Computed values

HSE06 on r2SCAN geometries run on InGaZnO4 (amorphous), Zn atom (bonded to 4 O; to 5 O without the defect; 3.99 Å from the defect) at interstitial H (charge -1; as H on metal; nearest metals Ga at 1.6 Å, Zn at 1.8 Å, Zn at 2.9 Å, Zn at 3.2 Å and Zn at 3.3 Å) (remark: such values missed their lab check; a learned potential made the glass; the structure isn't a minimum in HSE06; usually not the lowest form at this charge) finished: ⁶⁷Zn quadrupole coupling constant (C_Q) = 19.4 MHz